Computed values

When SnPbPo2(11-20) surface [R-3m] (4.6 Å thick film) is calculated with DFT-PBEsol, the electron affinity (EA) is 3.80 eV. When KLa2TaO6 [R3] is calculated with hybrid DFT (HSE06), the cell length a is 6.078 Å and the cell parameter along the c axis is 14.47 Å. We ran HSE12s on Cu3PSe4 [P-43m] and found that its average DOS within approximately ±0.4 eV of the Fermi level is 0.152 states/eV per atom. When AuPd3Fe2 [P4/mmm] is calculated with DFT (r2SCAN), the cell length a is 2.757 Å, the cell parameter along the c axis is 11.49 Å, the mass density is 11.94 g/cm3, the mean distance to the closest neighbouring atom is 2.661 Å and the closest atom–atom distance is 2.633 Å. We ran MEAM (force field) on Al6Ni3Ti [Amm2] and found that its volume is 14.0 Å^3/atom. We ran PBEsol+DMFT on HfCrAlC [P-6m2] and found that its largest screened d-shell local moment in the paramagnetic phase is 1.013 Bohr magnetons and its max. instantaneous d moment is 2.196 Bohr magnetons. We ran DFT (r2SCAN) on TiTl2Cl2Br4 [C2/m] and found that its theoretical lowest direct band-gap energy E_dir is 1.791 eV. When Al3PdTa2(10-10) surface [P63/mmc] (8.9 Å thick film) is calculated with HISS, the E_vac − E_F is 4.27 eV. When a Fe_Al center (site 1 of 3) in Al3In3NP5 [P3m1] (1 of 9 replaced) is calculated with PBE0 (remark: doubtful: the moment doesn't fit the electron count, so bands are partly filled on this k-mesh), the theoretical energy gap between occupied and unoccupied states is 0.000 eV, the cell spin magnetic moment is 4.5 Bohr magnetons and the largest local magnetic moment (spin contribution) is 3.766 Bohr magnetons. When La6Sb2AsBr6 [P-31m] is calculated with r2SCAN+D3(BJ), the average DOS within approximately ±0.4 eV of the Fermi level is 0.387 states/eV per atom and the mixing enthalpy with respect to P-3m1 La2SbBr2 and P-3m1 La2AsBr2 is 6.975 meV/atom. We ran PBEsol+SOC on the (001) surface of PuB12 [Fm-3m] (3.7 Å film) and found that its magnetic moment per atom is 0.32 Bohr magnetons per atom. We ran DFT (r2SCAN) on CoTi2(101) surface [I4/mmm] (11.3 Å thick film) and found that its magnetic moment per atom is 0.22 Bohr magnetons per atom.